Calculated properties

optB86b-vdW run on ScIn2Se4 [No. 166] finished: ρ = 5.08 g/cm3, decomposition energy (negative if stable) = 95 meV/atom, total DOS at the Fermi energy = 0.56 per eV per atom
r2SCAN meta-GGA run on SrPd4Si2 [No. 136] finished: ρ = 7.96 g/cm3, decomposition energy (negative if stable) = 45 meV/atom, atomisation energy per atom = 4.64 eV/atom, total DOS at the Fermi energy = 0.52 per eV per atom
r2SCAN meta-GGA run on CeHgV2O8 [No. 119] finished: ρ = 5.75 g/cm3, decomposition energy (negative if stable) = 2 meV/atom, atomisation energy per atom = 5.51 eV/atom
r2SCAN meta-GGA run on AcPtI [No. 164] finished: ρ = 8.37 g/cm3, decomposition energy (negative if stable) = -13 meV/atom, atomisation energy per atom = 4.98 eV/atom
r2SCAN+rVV10 run on La2Ni2I [P63/mmc] finished: ρ = 6.75 g/cm3, decomposition energy (negative if stable) = 9 meV/atom, atomisation energy per atom = 4.71 eV/atom, total DOS at the Fermi energy = 0.80 per eV per atom
r2SCAN meta-GGA run on Cu9Au5 [No. 166] finished: ρ = 13.26 g/cm3, decomposition energy (negative if stable) = 108 meV/atom, atomisation energy per atom = 3.65 eV/atom, total DOS at the Fermi energy = 0.34 per eV per atom
r2SCAN+rVV10 run on SnSb2Te4 [R3m] finished: ρ = 6.34 g/cm3, decomposition energy (negative if stable) = 8 meV/atom, atomisation energy per atom = 2.89 eV/atom, total DOS at the Fermi energy = 0.02 per eV per atom; vs experiment: SnSb2Te4 (trigonal, R-3m): density = 6.493 g/cm³ (calculated from lattice parameters)
r2SCAN meta-GGA run on Sr2ScSbO6 [P21/c] finished: ρ = 5.58 g/cm3, decomposition energy (negative if stable) = -94 meV/atom, atomisation energy per atom = 5.69 eV/atom; vs experiment: Sr2ScSbO6 (tetragonal): density = 5.49 g/cm³
r2SCAN meta-GGA run on LuSnO [No. 129] finished: ρ = 8.94 g/cm3, decomposition energy (negative if stable) = 14 meV/atom, atomisation energy per atom = 5.78 eV/atom, total DOS at the Fermi energy = 0.19 per eV per atom
r2SCAN meta-GGA run on 1:2 ordered perovskite Ba3NiNb2O9 finished: ρ = 6.54 g/cm3, decomposition energy (negative if stable) = -42 meV/atom, atomisation energy per atom = 6.24 eV/atom; vs experiment: density = 6.554 g/cm³ (1:2 ordered hexagonal perovskite, theoretical density from lattice parameters)
DFT (PBEsol) run on Hf2TiN [No. 71] finished: ρ = 10.95 g/cm3, decomposition energy (negative if stable) = 51 meV/atom, total DOS at the Fermi energy = 0.56 per eV per atom
r2SCAN+rVV10 run on Zr3Te2 [No. 139] finished: ρ = 6.82 g/cm3, decomposition energy (negative if stable) = 41 meV/atom, atomisation energy per atom = 5.41 eV/atom, total DOS at the Fermi energy = 0.37 per eV per atom